Calculated properties

C4Ge3Si5 (Pm, monoclinic), (100) in-plane biaxial strain of +1.6% by r²SCAN (remark: doubtful) → energy relative to the unstrained cell 4.499 meV/atom
zinc sulfide (ZnS) (P3m1, trigonal), under biaxial strain of +2.4% in the (0001) plane, other dimensions fixed by Stillinger-Weber (force field) → energy relative to the unstrained cell 10.91 meV/atom, mean in-plane stress, positive in tension 3.595 GPa
Sr2BiTaO6 (Amm2), +1.5% shear strain between [001] and [100] by PBEsol → energy relative to the unstrained cell 0.091 meV/atom, shear stress 0.118 GPa
Sc2AlN3 (I4/mmm), -2.4% biaxial strain in the (110) plane by PET-OMat-S+D3(BJ) (machine-learned potential) → energy relative to the unstrained cell 19.35 meV/atom, mean in-plane stress, positive in tension -13.17 GPa
Al3As2In2P3 (R3m, rhombohedral), (0001) in-plane biaxial strain of +0.8% by GFN1-xTB (tight binding) → energy relative to the unstrained cell 1.084 meV/atom, mean in-plane stress, positive in tension 0.965 GPa
SnSi6Ge7 (C2), +1% biaxial strain in the (100) plane by PET-OMAD-S (machine-learned potential) → energy relative to the unstrained cell 1.652 meV/atom, mean in-plane stress, positive in tension 1.191 GPa
CuAu-ordered Ga2AsP (P-4m2), -4.5% biaxial strain in the (001) plane, other dimensions held by PET-OMat-S+D3(BJ) (machine-learned potential) → energy relative to the unstrained cell 50.67 meV/atom, mean in-plane stress, positive in tension -9.316 GPa
hafnium titanium copper germanide (HfTiCu2Ge2) (I4mm, tetragonal), (110) in-plane biaxial strain of +2.4% by SevenNet-0 (machine-learned potential) → energy relative to the unstrained cell 10.04 meV/atom, mean in-plane stress, positive in tension 4.200 GPa
CN4Si2 (P21/m, monoclinic), uniaxially strained by +2% along [010], zero transverse strain by PBEsol → energy relative to the unstrained cell 5.578 meV/atom, uniaxial stress, positive in tension 9.674 GPa
nickel silicide (NiSi) (Pmmn, orthorhombic), uniaxially strained by +2.4% along [010] by PET-OMat-S (machine-learned potential) → energy relative to the unstrained cell 1.609 meV/atom, uniaxial stress, positive in tension 1.396 GPa
rutile O2Ti (P42/mnm, tetragonal), (001) in-plane biaxial strain of +1.5% by GFN1-xTB (tight binding) → energy relative to the unstrained cell 2.884 meV/atom, mean in-plane stress, positive in tension 3.228 GPa
indium phosphide (InP), (001) in-plane biaxial strain of -1.5% by SevenNet-0 (machine-learned potential) → energy relative to the unstrained cell 3.747 meV/atom, mean in-plane stress, positive in tension -1.519 GPa
lead zirconium hafnium oxide (Pb2ZrHfO6) (Pmm2, orthorhombic), uniaxially strained by +1.6% along [001], zero transverse strain by PBE → energy relative to the unstrained cell 1.383 meV/atom, uniaxial stress, positive in tension 2.123 GPa
vanadium ruthenium niobium oxide (VRuNb2O8) (Immm, orthorhombic), (001) in-plane biaxial strain of -2% by MACE-MPA-0 (machine-learned potential) → energy relative to the unstrained cell 14.52 meV/atom, mean in-plane stress, positive in tension -10.45 GPa
HfO9Pb3SnZr (Pm, monoclinic), uniaxially strained by -0.5% along [100] by PET-OMat-S (machine-learned potential) → energy relative to the unstrained cell 0.162 meV/atom, uniaxial stress, positive in tension -0.717 GPa
mercury zinc sulfide (Hg3Zn5S8) (P3m1, trigonal), (0001) in-plane biaxial strain of +3% by AM05 → energy relative to the unstrained cell 12.39 meV/atom, mean in-plane stress, positive in tension 2.957 GPa
CsSnBrI2 perovskite (P4/mmm), -0.75% biaxial strain in the (001) plane by r²SCAN (remark: doubtful) → energy relative to the unstrained cell 0.861 meV/atom
barium strontium zirconium oxide (BaSrZr2O6) (Amm2, orthorhombic), (100) in-plane biaxial strain of +3% by MACE-MPA-0 (machine-learned potential) → energy relative to the unstrained cell 21.41 meV/atom, mean in-plane stress, positive in tension 6.589 GPa
Ge2Si (I-4m2, tetragonal), (110) in-plane biaxial strain of -1% by Tersoff (force field) → energy relative to the unstrained cell 2.121 meV/atom, mean in-plane stress, positive in tension -1.580 GPa
gray selenium (Se), uniaxially strained by -2.25% along [11-20] by MACE-MPA-0+D3(BJ) (machine-learned potential) (remark: doubtful: it relaxed to a cell whose proportions differ from the given one's by over 8%) → energy relative to the unstrained cell 0.571 meV/atom, uniaxial stress, positive in tension -0.276 GPa
tin platinum telluride (SnPtTe4), 2D form, +3.6% in-plane biaxial strain by MACE-MPA-0 (machine-learned potential) → energy relative to the unstrained cell 19.94 meV/atom, mean in-plane stress, positive in tension 1.728 N/m
cubic AsB (F-43m, cubic), under biaxial strain of -2.4% in the (001) plane, other dimensions fixed by PBEsol → energy relative to the unstrained cell 19.03 meV/atom, mean in-plane stress, positive in tension -9.392 GPa
yttrium nickel silicide (YNi2Si2) (I4/mmm, tetragonal), (001) in-plane biaxial strain of +2.25% by MACE-MPA-0 (machine-learned potential) → energy relative to the unstrained cell 8.392 meV/atom, mean in-plane stress, positive in tension 3.872 GPa
As, 2D form, uniaxially strained in-plane by +2%, normal to a shortest lattice vector by SevenNet-l3i5 (machine-learned potential) → energy relative to the unstrained cell 0.845 meV/atom, uniaxial stress, positive in tension 0.312 N/m
NaSb2Se4Tl (C2/m, monoclinic), uniaxially strained by +2% along [001] by SevenNet-0 (machine-learned potential) → energy relative to the unstrained cell 0.894 meV/atom, uniaxial stress, positive in tension 0.529 GPa
Si5C3Ge2 (I-4m2), -3% biaxial strain in the (001) plane by PBEsol (remark: doubtful) → energy relative to the unstrained cell 17.05 meV/atom
CsTlF3 (Fm-3m), -0.8% biaxial strain in the (110) plane by PET-OMAD-S (machine-learned potential) → energy relative to the unstrained cell 0.406 meV/atom, mean in-plane stress, positive in tension -0.387 GPa
stannite Ag2S4SnZn, (110) in-plane biaxial strain of -0.75% by PET-MAD-S 1.6 (machine-learned potential) → energy relative to the unstrained cell 0.760 meV/atom, mean in-plane stress, positive in tension -0.720 GPa
copper chromium aluminum telluride (CuCr4AlTe8) (F-43m, cubic), uniaxially strained by +2.4% along [110] by MACE-MPA-0 (machine-learned potential) → energy relative to the unstrained cell 2.554 meV/atom, uniaxial stress, positive in tension 1.331 GPa
Mg7Ta (Fm-3m), +3% uniaxial strain along [001] by EAM (force field) → energy relative to the unstrained cell 2.061 meV/atom, uniaxial stress, positive in tension 1.050 GPa
Ru-Cu-Al compound RuCuAl (F-43m, cubic), (111) in-plane biaxial strain of +3% by r²SCAN → energy relative to the unstrained cell 7.570 meV/atom, mean in-plane stress, positive in tension 2.792 GPa
GeN4SiZn2 (P21, monoclinic), uniaxially strained by -3% along [100], zero transverse strain by PBE → energy relative to the unstrained cell 10.76 meV/atom, uniaxial stress, positive in tension -10.26 GPa